Computed values

According to AM05, a (100)-cut slab of Ag1 Ca2 In1 (thickness ≈ 10 Å, indexed as {110} in the underlying cubic cell) (remark: doubtful) has a density of states within about 0.2 eV of the Fermi energy of 0.683 states/eV per atom.
According to r²SCAN+SOC, the (100) surface of BaIrPtGa2 (P4/nmm) (8.7 Å film) has a density of states within about 0.2 eV of the Fermi energy of 0.466 states/eV per atom.
According to TASK, the (001) surface of V2Pd5 (C2/c) (3.5 Å film) has a density of states within about 0.2 eV of the Fermi energy of 0.741 states/eV per atom, a DOS spin polarization near E_F of 79.37 % and a maximum spin magnetic moment on a single atom of 2.550 μB.
At the HISS level, the (101) surface of Nb2Co2In (P4/mbm) (8.4 Å film) shows a density of states within about 0.2 eV of the Fermi energy of 0.305 states/eV per atom.